Calculated properties

DFT (LDA) run on TaWN2 (space group P-6m2) finished: density of states within about 0.2 eV of the Fermi energy = 0.416 states/eV per atom, average vF = 5.608 10⁵ m/s
DFT (LDA) run on CoRh (space group No. 166) finished: density of states within about 0.2 eV of the Fermi energy = 1.576 states/eV per atom, average vF = 3.789 10⁵ m/s, spin polarization near the Fermi level = -0.51 %, largest single-site spin moment (m_max) = 1.191 Bohr magnetons
rSCAN run on ordered Ge0.75Sn0.25 (space group No. 225) finished: density of states within about 0.2 eV of the Fermi energy = 0.568 states/eV per atom, average vF = 11.40 10⁵ m/s
DFT-r2SCAN run on Nb2CSi (space group No. 59), at a pressure of 8 GPa finished: density of states within about 0.2 eV of the Fermi energy = 0.496 states/eV per atom